Computed values

compound & case & functional & remark & ground-state q_Bader(Hf) [e] & atoms-in-molecules (AIM) charge on Hf with the core vacancy present and its charge counted [e] & adsorbate's uptake of Bader electrons in response to core ionisation (overstates the charge transfer) \\
\hline
aminated monoclinic HfO₂(001) (bridging NH₂: 3.8 nm⁻², bridging OH: 3.8 nm⁻²) & Hf atom (in C8H25HfN4; bonded to 4 N, and to O and N of the surface) of reacted Hf(NMe2)4 (turned into C8H25HfN4 (with H from the slab, on N and O)), adsorbate coverage of 0.95 per nm² & r²SCAN on r²SCAN+rVV10 geometries & the surface is metastable, as it has a lower form; other products may be lower & 2.48 & 2.50 & 0.25 \\